Formula & Symmetry & System & Theory & Remark & Result \\
\hline
elementary step HCOOH* → HCO* + OH* on the Mo(110) surface precovered by acetylacetonate (2.3 per nm²) & - & 1.75 nm² cell, acac: acetylacetonate & RPBE//rev-vdW-DF2 & the layer has a lower arrangement that the search missed; any barrier to entering the layer is left out & transition-state energy referenced to the vapour-phase reactant 0.83 eV \\
tetragonal ordered In₀.₅Al₀.₅P & P-4m2, No. 115 & Oᵢ & DD-RSH-CAM & a lower state may be missing; this method missed its lab check & E(0/2-) - E_VBM 1.83 eV; E_CBM - E(0/2-) 0.55 eV \\
SiO₂/GaN (polar faces) & - & added F atom (bonded to 2 Ga at 1.93 to 1.95 Å with an angle of 145°; 0.2 Å into the GaN from the interface at the Ga face (0001) of GaN) at an N vacancy with added F (charge 0; 0.2 Å into the GaN from the interface at the Ga face (0001) of GaN) in a stack & PBEsol ΔSCF on HSE06 geometries & atoms' shifts narrowly missed their lab check; one small model of the interface & F 1s core-level energy below the GaN valence band maximum, with one-point calibration to experiment 684.11 eV \\
*CH₃OH → *CH₂OH + *H on CH₂CHCH₂*-precovered Rh(211), 2.8 CH₂CHCH₂* nm⁻² & - & 1.07 nm² of surface per periodic cell & harmonic transition-state theory on RPBE//rev-vdW-DF2 & any barrier to entering the layer is left out & log10 of the unblocked reaction probability per gas-surface encounter at 300 °C (no blocking by the layer) -13.5 \\
Ge(100)-(2×1), with one SH and one H on each dimer, and every SH on the same side of the row & - & etch step (*Ge)2(*GeH)Ge(SH) + HCl(g) → (*Ge)(*GeH)GeCl(SH) + *GeH (HCl breaking the Ge-Ge back bond), at a site where one Ge atom starts bonded to S at 2.26, Ge at 2.45, Ge at 2.46, Ge at 2.50 Å, 1.28 nm² cell & transition-state theory on RPBE//r²SCAN+rVV10 & r2SCAN+rVV10 missed its lab check on barriers; a lower path may exist & log10 of the rate per vacant site in s⁻¹ for barrier crossing from the gas phase, 1 Torr and 25 °C -25.0; log10 of the rate per vacant site in s⁻¹ for barrier crossing from the gas phase, 1 Torr and 250 °C -13.1; log10 of the rate per vacant site in s⁻¹ for barrier crossing from the gas phase, 1 Torr and 600 °C -6.6 \\
MgO & Fm-3m & C on O's site, net spin 1 μB at charge +3 and 2 μB at charge +2, in a metastable form at charge +3 & HSE06 & it has rearranged away from the named sites; one charge is never the lowest (negative U) & E(3+/2+) - E_VBM 1.29 eV; E_CBM - E(3+/2+) 5.25 eV \\
m-O₂Zr & - & (Nb_Zr + Oᵢ) complex, charge 0, spin 1/2, about C1 symmetry, nucleus: Zr with 8 O at 2.05 to 2.38 Å, 2.19 Å from the atom with the most spin & PBEsol on HSE06 geometries & this charge is never the stable one; the isotropic part is numerically unsure by about 3 MHz; the isotropic part lacks core polarization & a_iso(⁹¹Zr) 10.6 MHz \\
C on O's site near the interface of amorphous SiO2 on amorphous InGaZnO4 & - & 2.2 Å into the amorphous InGaZnO4 from interface 2 & HSE06 & one site in one model; shallow levels aren't counted; includes a wider rearrangement of the stack & stable charge q between the valence and conduction band edges of a-InGaZnO₄ 6 e \\
hexagonal BN & - & (B_N + O_N) complex, at the measured lattice, charge 0, spin 1/2, about C1 symmetry, nucleus: B with 2 N at 1.44 to 1.46 Å and 1 B at 1.57 Å, 1.57 Å from the atom with the most spin & HSE06 & in a test radical the isotropic part was over 25% off the all-electron value & isotropic hyperfine parameter a for ¹¹B -14.9 MHz; ¹¹B anisotropic hyperfine constant b (A∥ = a + 2b) 4.46 MHz \\
•N≡Al2Ga dangling bond with the N replaced by S, near the interface of SiO₂ on polar-face Al₀.₂₅Ga₀.₇₅N & - & in the Al₀.₂₅Ga₀.₇₅N, 1.0 Å away from interface 2 with SiO₂, nitrogen face (000-1) & HSE06 & one site in one model; not checked against measurements & passivation reaction energy (negative if exothermic) exchanging atoms with orthorhombic S8 and N2 molecules (Fermi level at mid-gap of Al0.25Ga0.75N) -1.10 eV \\
cubic C & Fd-3m, No. 227 & O_C, μ_tot(q = 0) = 0 μB, μ_tot(q = -1) = 1 μB & HSE06 & the spin is unsure; may be a broken-symmetry spin state; other motions may carry the capture; such barriers missed their lab check, and real ones can be far lower & Marcus activation energy for electron capture by the defect in charge state 0 1.87 eV \\
Be-doped antipolar orthorhombic Pbca ZrO₂ with 3.12% Be on the cation sites and 1.56% charge-compensating O vacancies on the O sites & - & epitaxially strained to the (111) plane of the polar phase at -2% biaxial strain, in its own lowest-energy orientation, single Zr₃₁BeO₆₃ SQS & PBEsol & not checked against measurements & short lattice constant of the pseudocubic cell 5.002 Å; intermediate pseudocubic lattice parameter 5.050 Å; longest pseudocubic axis 5.211 Å \\